{"compound": "fluorinated (1̄11) facet of m-HfO₂ carrying 18.3 F per nm²", "system": "one impact of a neutral 50 eV Ar atom, incident at 75° from the normal, on a line that passes 0.66 Å from F 1.8 Å above the top and 1.29 Å from F 1.0 Å above the top, slab at 0 K", "method": "RPBE on r²SCAN geometries", "remark": "not checked against measurements; one trajectory, not a mean", "residual energy change ΔE (relaxed slab and departed species at rest minus unperturbed slab and free projectile) [eV]": 1.02}